DFT results

When splitting of chemisorbed CCCHCCF into adsorbed CCCHCC and a fluorine adatom on Al-terminated θ-CuAl2(001) is calculated with harmonic transition-state theory on rev-vdW-DF2 (remark: this method missed its lab check on barriers), the log10(k_1/s⁻¹), forward step, T = 200 °C is 9.0, the log10(k_1/s⁻¹), forward step, T = 300 °C is 9.6, the log10(k_1/s⁻¹), forward step, T = 400 °C is 10.1 and the log10 k_b (s⁻¹ per site, unit coverages) at 300 °C is -3.8. We ran ωB97X-D3(BJ) on gaseous ClF5⁺ (doublet, cation of: chlorine pentafluoride) and found that its Hirshfeld partial charge on chlorine is 0.79 e, its lowest Hirshfeld (stockholder) charge at any one fluorine centre is 0.03 e, its most positive Hirshfeld charge on a single F atom is 0.08 e, its Cl Hirshfeld spin population is 0.34, its lowest integrated spin density on a single F atom (Hirshfeld partitioning) is -0.01 and its highest fluorine atomic spin population (Hirshfeld) is 0.17.